DFT-r2SCAN gives BaAlSi₄O₃N₅ [#36] an electron effective mass along [001] of 0.63 mₑ, an electron effective mass along b of 0.67 mₑ and an electron effective mass me* along the a direction of 0.68 mₑ. r2SCAN+rVV10 predicts that C16H12N2O [P-1] has an effective mass of electrons at an angle of 28° to [110] of 1.6 mₑ, an effective mass of electrons at an angle of 23° to [1−10] of 2.5 mₑ and an electron effective mass at 2° from the c axis of 31 mₑ. DFT-r2SCAN predicts that MnGaPa2O8 [C2/m] has an electron effective mass along b of 0.96 mₑ, an electron mass in a direction 3° away from the perpendicular to the b–c plane of 7.1 mₑ and an electron effective mass at 3° from the c axis of 16 mₑ. r2SCAN+rVV10 gives Na₂BiAsTe₄ [#10] an electron effective mass along b of 0.10 mₑ, an electron effective mass me* along the a direction of 0.15 mₑ and an electron effective mass perpendicular to the ab plane of 0.58 mₑ. r2SCAN+U predicts that Sr₂FeGaO₅ [#36] has an electron effective mass me* along the a direction of 2.6 mₑ and an electron effective mass along [001] of 6.9 mₑ. r2SCAN+U predicts that FrK₂VO₄ [#121] has an electron effective mass in the ab plane of 1.4 mₑ and an electron effective mass along [001] of 7.2 mₑ. r2SCAN+rVV10 predicts that C12H14AgF6N6Sb [C2/c] has an electron effective mass along b of 2.3 mₑ and an effective electron mass at 2° to the a direction of 26 mₑ. DFT-r2SCAN predicts that Ac₃Ga₅SnO₁₄ [#150] has an electron effective mass in the ab plane of 0.36 mₑ and an electron effective mass along [001] of 0.35 mₑ. DFT-r2SCAN gives KMoO₃(IO₃) [#14] an electron effective mass along b of 1.6 mₑ. DFT-r2SCAN gives Ca₃In₂O₆ [#26] an electron effective mass me* along the a direction of 0.35 mₑ, an electron effective mass along [001] of 0.39 mₑ and an electron effective mass along b of 0.42 mₑ. r2SCAN+rVV10 predicts that C₂H₆KO₆P [#14] has an electron effective mass along b of 9.9 mₑ, an electron mass in a direction 11° away from the perpendicular to the b–c plane of 20 mₑ and an electron effective mass at 11° from the c axis of 35 mₑ. r2SCAN+rVV10 predicts that GeAsP [#1] has an effective mass of electrons at an angle of 14° to [111] of 0.36 mₑ, an effective mass of electrons at an angle of 12° to [11−1] of 0.52 mₑ and an effective mass of electrons at an angle of 20° to [1−10] of 1.4 mₑ. r2SCAN+U gives Mn₇CrO₁₆ [#10] an electron mass in a direction 5° away from the perpendicular to the b–c plane of 4.5 mₑ, an electron effective mass at 5° from the c axis of 9.9 mₑ and an electron effective mass along b of 22 mₑ. DFT-r2SCAN predicts that AgPdO2 [C2/m] has an effective electron mass at 16° to the a direction of 0.31 mₑ, an effective electron mass at 16° to the ab-plane normal of 0.63 mₑ and an electron effective mass along b of 0.81 mₑ. r2SCAN+U predicts that CoPaO₄ [#125] has an electron effective mass in the ab plane of 28 mₑ and an electron effective mass along [001] of 3.2 mₑ. r2SCAN+rVV10 predicts that KBiCdBr6 [P-31c] has an electron effective mass in the ab plane of 0.92 mₑ and an electron effective mass along [001] of 3.2 mₑ. r2SCAN+U gives GaCrAsO₆ [#102] an electron effective mass in the ab plane of 5.2 mₑ and an electron effective mass along [001] of 5.0 mₑ. DFT-r2SCAN gives CaAsO₂I [#11] an electron effective mass along b of 0.39 mₑ, an electron effective mass at 19° from the c axis of 1.1 mₑ and an electron mass in a direction 19° away from the perpendicular to the b–c plane of 8.1 mₑ. r2SCAN+U+rVV10 predicts that Ti₂ICl₅ [#38] has an electron effective mass me* along the a direction of 4.1 mₑ, an electron effective mass along [001] of 11 mₑ and an electron effective mass along b of 26 mₑ. r2SCAN+rVV10 predicts that Sr₅CaSe₆ [#12] has an effective mass of electrons at an angle of 2° to [101] of 0.39 mₑ and a conduction-band effective mass normal to that direction of 0.40 mₑ. r2SCAN+rVV10 predicts that YAgTe2 [R-3m] has an electron effective mass in the ab plane of 1.0 mₑ and an electron effective mass along [001] of 0.15 mₑ. r2SCAN+rVV10 predicts that LiUBr₆ [#15] has an electron effective mass me* along the a direction of 17 mₑ and an electron effective mass along b of 18 mₑ. r2SCAN+rVV10 gives BaAu₂SnSeS₃ [#1] an effective mass of electrons at an angle of 5° to [011] of 0.31 mₑ, an effective mass of electrons at an angle of 6° to [110] of 0.45 mₑ and an effective mass of electrons at an angle of 7° to [101] of 0.49 mₑ. r2SCAN+U gives CrTcO4Cl [P-1] an electron effective mass at 3° from the b axis of 6.3 mₑ, an effective electron mass at 17° to the a direction of 11 mₑ and an effective electron mass at 11° to the ab-plane normal of 37 mₑ.